First-principles data

Ba$_{6}$Au$_{5}$Sb (Immm, No. 71) by r²SCAN => position of the reflectivity dip 410 nm, dip reflectance 20 %
Heusler Co2MnGa (Fm-3m) by r²SCAN => position of the reflectivity dip 740 nm, dip reflectance 44 %
DyMgSn (I4/mmm, No. 139) by r²SCAN => position of the reflectivity dip 700 nm, dip reflectance 43 %
Ba3PdCu (P21/m) by r²SCAN => position of the reflectivity dip 460 nm, dip reflectance 38 %
ordered HfAs$_{0.5}$P$_{0.5}$ (R3m, No. 160) by r²SCAN => position of the reflectivity dip 430 nm, dip reflectance 43 %
TbTiGe (I4/mmm, No. 139) by r²SCAN => position of the reflectivity dip 420 nm, dip reflectance 39 %
Cr4InGeN2 (P-6m2) by r²SCAN => position of the reflectivity dip 400 nm, dip reflectance 47 %
Ba$_{6}$PtAu$_{5}$ (Cmmm, No. 65) by r²SCAN => position of the reflectivity dip 570 nm, dip reflectance 27 %
BaLaIr4Ge4 (P4/mmm) by r²SCAN => position of the reflectivity dip 550 nm, dip reflectance 40 %
VMnAl2 (F-43m) by r²SCAN => position of the reflectivity dip 470 nm, dip reflectance 42 %
SrNi$_{2}$Al$_{5}$ (Immm, No. 71) by r²SCAN => position of the reflectivity dip 630 nm, dip reflectance 48 %
SrCu$_{2}$P$_{2}$ (I4/mmm, No. 139) by r²SCAN => position of the reflectivity dip 470 nm, dip reflectance 41 %